reduced-density amorphous InGaZnO4 (ρ = 5.53 g cm⁻³), O atom (neighbours In at 2.01 Å (which has 5 O), In at 2.08 Å (5 O), In at 2.59 Å (6 O)), quenched, defect-free, sample ID 4, 1 eV broadening applied, energy calibrant: measured ZnO peak / LAK with a full core hole on r2SCAN geometries (remark: such values missed their lab check; a learned potential made the glass) / peak energy of the O K-edge absorption (5th of 5 peaks): 545.8 eV
amorphous multicomponent oxide with In, Ga and Zn cations in a mole ratio of 2:1:3, O atom (neighbours Zn at 1.89 Å (which has 3 O), Ga at 1.90 Å (5 O), In at 2.12 Å (6 O)), quenched, defect-free, sample ID 7, 1 eV broadening applied, energy calibrant: measured ZnO peak / r2SCAN with half a core hole (remark: such values missed their lab check; a learned potential made the glass) / peak energy of the O K-edge absorption (5th of 5 peaks): 546.4 eV